DFT results

1. gallium aluminum nitride (Ga₃Al₅N₈) (P3m1, no. 156), P3m1-type order, 38% pairs of dissimilar atoms: DFT (PBEsol) energy relative to the P3m1 order with 25% unlike pairs 0.788 meV/atom
2. In₄SSeTe₂ (P3m1, no. 156), P3m1-type order, 12% pairs of dissimilar atoms: PET-MAD-S 1.6+D3(BJ) (machine-learned potential) energy relative to the P3m1 order with 25% unlike pairs 2.228 meV/atom
3. Ga₂NP (P3m1, no. 156), P3m1-type order, 50% pairs of dissimilar atoms: PET-OMat-S (machine-learned potential) energy relative to the P3m1 order with 25% unlike pairs 18.57 meV/atom
4. Ga₄SSe₂Te (P3m1, no. 156), P3m1-type order, 0% pairs of dissimilar atoms: DFT (LDA) (remark: doubtful: it includes the strain energy of another functional's geometry) energy relative to the P3m1 order with 25% unlike pairs -0.171 meV/atom
5. AsGa₂Sb (P3m1, no. 156), P3m1-type order, 50% pairs of dissimilar atoms: DFT (PBEsol) energy relative to the P3m1 order with 25% unlike pairs 2.724 meV/atom
6. Cd2STe (P63mc), P3m1 order with 50% unlike pairs: DFT (PBEsol) energy relative to the P3m1 order with 25% unlike pairs 4.641 meV/atom
7. Mg3Zn5O8 (P3m1), P3m1 order with 12% unlike pairs: DFT (PBEsol) energy relative to the P3m1 order with 25% unlike pairs 1.554 meV/atom
8. gallium aluminum nitride (GaAlN₂) (P3m1, no. 156), P3m1-type order, 38% pairs of dissimilar atoms: DFT (PBEsol) energy relative to the P3m1 order with 25% unlike pairs 0.817 meV/atom
9. Ga3Al5As8 (P3m1), P3m1 order with 38% unlike pairs: DFT (r2SCAN) energy relative to the P3m1 order with 25% unlike pairs 0.648 meV/atom
10. PtSSe (P3m1, no. 156), P3m1-type order, 12% pairs of dissimilar atoms: rev-vdW-DF2 (remark: doubtful: it includes the strain energy of another functional's geometry) energy relative to the P3m1 order with 25% unlike pairs 4.529 meV/atom
11. indium aluminum nitride (InAlN₂) (P3m1, no. 156), P3m1-type order, 38% pairs of dissimilar atoms: DFT (PBE) energy relative to the P3m1 order with 25% unlike pairs -0.316 meV/atom
12. SnSiC2 (P3m1), P3m1 order with 38% unlike pairs: hybrid DFT (HSE06) (remark: doubtful: it includes the strain energy of another functional's geometry) energy relative to the P3m1 order with 25% unlike pairs -7.201 meV/atom
13. AsIn₂P (P3m1, no. 156), P3m1-type order, 50% pairs of dissimilar atoms: PET-OMat-S (machine-learned potential) energy relative to the P3m1 order with 25% unlike pairs 0.246 meV/atom
14. Al₄S₂SeTe (P3m1, no. 156), P3m1-type order, 12% pairs of dissimilar atoms: PBE+D3 (remark: doubtful: it includes the strain energy of another functional's geometry) energy relative to the P3m1 order with 25% unlike pairs 0.402 meV/atom
15. Hf₂Se₃Te (P3̄m1, no. 164), P3̄m1-type order, 25% pairs of dissimilar atoms: r2SCAN+rVV10 (remark: doubtful: it includes the strain energy of another functional's geometry) energy relative to the P3m1 order with 25% unlike pairs -0.030 meV/atom
16. C₂MoSi (P3m1, no. 156), P3m1-type order, 12% pairs of dissimilar atoms: DFT (PBEsol) (remark: doubtful: it includes the strain energy of another functional's geometry) energy relative to the P3m1 order with 25% unlike pairs -19.64 meV/atom